DFT results

Crystal & System & Method & Valence band maximum below the vacuum level [eV] \\
\hline
(0 0 1) triclinic potassium gadolinium double molybdate surface & terminated by K over O, from the bulk band edges & r²SCAN & 6.00 \\